Computed values

compound	case	theory	remark	result
C₂H₂ adsorbed on the Co/Si termination of CoSi₂(110)	-	r²SCAN+rVV10//rev-vdW-DF2	the same calculation in rev-vdW-DF2 missed its lab check on binding energies	harmonic free energy of adsorption at 10 Pa and 200 °C -1.72 eV; harmonic free energy of adsorption at 10 Pa and 300 °C -1.45 eV; harmonic free energy of adsorption at 10 Pa and 400 °C -1.19 eV
amorphous indium gallium oxide with an atomic In:Ga ratio of 2:1	O atom (bonded to 4 In; 2.99 Å from the defect) at interstitial H (charge -1; as H on metal; nearest metals Ga at 1.6 Å, In at 2.1 Å, In at 2.6 Å, In at 3.2 Å and In at 3.5 Å)	LAK on r²SCAN geometries	such values missed their lab check; a learned potential made the glass; usually not the lowest form at this charge	C_Q (e²qQ/h) of ¹⁷O -2.10 MHz
O_i near the a-Al₂O₃/a-InGaZn₄O₇ interface	z = 0.3 Å into a-Al₂O₃ (z = 0 at interface 2), nearest bonded atoms 3 Al at q = 0 and 3 Al at q = -2	HISS	one site in one model; the defect moves or rebonds away from this site; not converged with the cell's size; the same calculation in HSE06 missed its lab check	ε(0/-2) − E_VBM, a-InGaZn₄O₇ 2.21 eV
rutile TiO₂	Al–H defect pair (Al_Ti–Hᵢ), charge -1, spin 1/2, about C1 symmetry, nucleus: Ti with 6 O at 1.87 to 2.05 Å, 2.89 Å from the atom with the most spin	HSE06	-	spin-up minus spin-down electron count in the atom's Voronoi cell 0.064 electrons; s-projected spin magnetization within the atom's PAW sphere 0.001 electrons; d contribution to the site's PAW-sphere spin magnetisation 0.064 electrons